HBr adsorbed on an α-cristobalite SiO2(101) slab carrying 4.9 Si-CH3 per nm², molecularly adsorbed at 0.61 per nm² by HSE06-D3//r2SCAN+rVV10 (remark: not checked against measurements) => adsorption energy (negative if bound) -0.33 eV
SiH2(NHtBu)2 adsorbed on amorphous Si3N4 with 4.3 NH2 and 4.3 NH per nm², coverage 0.43 per nm², intact by r2SCAN+rVV10 (remark: not checked against measurements; one small patch, and a learned potential made the glass; the surface is metastable, as it has a lower form) => adsorption energy (negative if bound) -0.93 eV
HfBr4 adsorbed on Si(100)-(2×1), with one H on each dimer atom, coverage 0.85 per nm², intact by r2SCAN+rVV10 (remark: not checked against measurements) => adsorption energy (negative if bound) -0.46 eV
fluorinated α-Al2O3(0001) (15.3 bridging F/nm²) with adsorbed CH4, molecularly adsorbed at 0.73 per nm² by RPA+rSE@PBEsol//r2SCAN+rVV10 (remark: not checked against measurements) => adsorption energy (negative if bound) -0.09 eV
TiI4 on clean Ru(0001), molecularly adsorbed at 0.99 per nm² by vdW-DF2 (remark: the same calculation in r2SCAN+rVV10 missed its lab check; partly dissociated, with a bond stretched by over 18%; at best metastable, as a reacted form is lower in r2SCAN+rVV10) => adsorption energy (negative if bound) -3.20 eV
GaEt3 adsorbed on Ge(100)-(2×1), with one H on each dimer atom, molecularly adsorbed at 0.78 per nm² by ωB97M-V//r2SCAN+rVV10 (remark: not checked against measurements) => adsorption energy (negative if bound) -0.74 eV
WF6/O-terminated TiN(111), O filling the next N layer, one in three O bearing H, molecularly adsorbed at 1.08 per nm² by r2SCAN+rVV10 (remark: not checked against measurements; an idealized termination) => adsorption energy (negative if bound) -0.97 eV
CH3CH(CH3)NCCH2 adsorbed on the Al/Ni-terminated NiAl(110) surface by RPBE//rev-vdW-DF2 (remark: the same calculation in rev-vdW-DF2 missed its lab check) => adsorption energy E_ads (negative = bound) -0.39 eV, E_f [CH4(g)/NH3(g)/H2(g) reference] 6.38 eV
Al(CH3CH(CH2)CH3)2(CH3) adsorbed on Al-terminated Al3Ta(110) by rev-vdW-DF2 (remark: this method missed its lab check; a bond is so stretched that an adsorbate may be little more than its pieces) => adsorption energy E_ads (negative = bound) -1.51 eV, formation energy w.r.t. Al(s) + CH4(g) + H2(g) 4.37 eV
atomic Br adsorbate on the Mo5Si3(110) surface with Si termination by optB88-vdW//rev-vdW-DF2 (remark: the same calculation in rev-vdW-DF2 missed its lab check) => adsorption energy E_ads (negative = bound) -3.47 eV, energy of formation from HBr(g) and H2(g) -1.84 eV
Cr(CO)6 on hydroxylated monoclinic HfO2(-111) with 2.3 terminal and 2.3 bridging OH per nm², molecularly adsorbed at 0.76 per nm² by rev-vdW-DF2//r2SCAN+rVV10 (remark: not checked against measurements; a bond of the surface opens) => adsorption energy (negative if bound) -0.78 eV
W(NtBu)2(NMe2)2 adsorbed on 4H-SiC(0001), with one OH on each top Si atom, molecularly adsorbed at 0.56 per nm² by RPBE-D3//r2SCAN+rVV10 (remark: not checked against measurements; an idealized termination) => adsorption energy (negative if bound) -0.79 eV
atomic F adsorbed on AlN(0001), with three F for every four top Al atoms, areal density of adsorbates: 1.00 nm⁻² by rev-vdW-DF2//r2SCAN+rVV10 (remark: not checked against measurements; the slab has an unscreened polarization field; a bond of the surface opens) => adsorption energy (negative if bound) -3.06 eV, adsorption energy relative to ½ F2 -1.89 eV
HBr adsorbed on bare Cu(111), coverage 1.14 per nm², intact by RPBE (remark: the same calculation in r2SCAN+rVV10 missed its lab check; at best metastable, as a reacted form is lower in r2SCAN+rVV10) => adsorption energy (negative if bound) -0.02 eV
RuCpEt(CO)2 adsorbed on bare β-Mo2N(001), molecularly adsorbed at 0.69 per nm² by rev-vdW-DF2 (remark: the same calculation in r2SCAN+rVV10 missed its lab check; partly dissociated, with a bond stretched by over 18%; the surface is metastable, as it has a lower form) => adsorption energy (negative if bound) -3.10 eV
CO on clean Mo(110), molecularly adsorbed at 0.89 per nm² by vdW-DF2 (remark: the same calculation in r2SCAN+rVV10 missed its lab check) => adsorption energy (negative if bound) -1.30 eV
Mo(NMe2)4 adsorbed on hydroxylated anatase TiO2(001), with 4.7 terminal OH per nm², molecularly adsorbed at 0.78 per nm² by HSE06-D3//r2SCAN+rVV10 (remark: not checked against measurements; the gap nearly closes, so it's sensitive to the cell and method; the real surface's reconstruction is left out) => adsorption energy (negative if bound) -1.17 eV
PCl3/m-ZrO2(-111) (clean surface), molecularly adsorbed at 0.75 per nm² by rev-vdW-DF2//r2SCAN+rVV10 (remark: not checked against measurements; at best metastable, as a reacted form is lower in r2SCAN+rVV10) => adsorption energy (negative if bound) -0.86 eV
hexafluoroacetylacetone (enol) adsorbed on Ir(111), with a quarter layer of O in fcc hollows (2×2), coverage 0.98 per nm², intact by r2SCAN+rVV10 (remark: not checked against measurements; a bond of the surface opens) => adsorption energy (negative if bound) -1.90 eV
ZnEt2 adsorbed on bare amorphous InGaZnO4, molecularly adsorbed at 0.86 per nm² by rev-vdW-DF2//r2SCAN+rVV10 (remark: not checked against measurements; one small patch, and a learned potential made the glass; at best metastable, as a reacted form is lower in r2SCAN+rVV10) => adsorption energy (negative if bound) -1.31 eV
AlMe2Cl on clean MgO(100), molecularly adsorbed at 0.71 per nm² by RPA@PBEsol//r2SCAN+rVV10 (remark: not checked against measurements; counts from the monomer, though the vapour can be largely dimers) => adsorption energy (negative if bound) -1.95 eV
MoO2Cl2 on the Co(0001) surface covered by one monolayer of H occupying fcc threefold hollows, molecularly adsorbed at 1.19 per nm² by r2SCAN+rVV10 (remark: not checked against measurements) => adsorption energy (negative if bound) -0.46 eV
MoO2Br2 adsorbed on the Si-terminated (10-11) surface of hexagonal MoSi2 by optB88-vdW//rev-vdW-DF2 (remark: the same calculation in rev-vdW-DF2 missed its lab check) => adsorption energy E_ads (negative = bound) -3.41 eV, formation energy (reference phases: Mo(s), HBr(g), H2O(g), H2(g)) -4.38 eV
SnCl4 adsorbed on bare RuAl(110), coverage 1.00 per nm², intact by r2SCAN+rVV10 (remark: this method missed its lab check; partly dissociated, with a bond stretched by over 18%; at best metastable, as a reacted form is lower in r2SCAN+rVV10) => adsorption energy (negative if bound) -3.87 eV